HISS gives tetragonal MnFeNi₄Ga₂ in P4/mmm, #123 (uniaxially strained by +3% along [001], zero transverse strain) (remark: doubtful: it relaxed to a cell whose proportions differ from the given one's by over 8%) a DOS near EF (about ±0.2 eV) of 0.198 states/eV per atom, a spin polarisation near the Fermi level of 20.87 %, a maximum spin magnetic moment on a single atom of 4.228 μ_B, an E(ε) − E(0) of 7.400 meV atom⁻¹ and a uniaxial stress (+ tensile, − compressive) of 6.442 GPa. MACE-MPA-0 (machine-learned potential) predicts that trigonal HgMg₂S₂Se in P3m1, #156 has a G_VRH of 14.45 GPa, a Young's modulus (Voigt–Reuss–Hill average) of 39.50 GPa, an elastic stiffness constant C11 of 75.09 GPa, an elastic stiffness constant C12 of 38.57 GPa, an elastic stiffness constant C13 of 34.84 GPa and an elastic stiffness constant C33 of 78.17 GPa. optB88-vdW gives monoclinic CrMoIr₂ in P2/m, #10 (remark: doubtful: it includes the strain energy of another functional's geometry) a formation energy per atom of -0.25 eV per atom. LDA predicts that monoclinic Cd₃Zn₃S₄Se₂ in C2/m, #12 (remark: doubtful: it includes the strain energy of another functional's geometry) has a formation energy per atom of -0.52 eV per atom.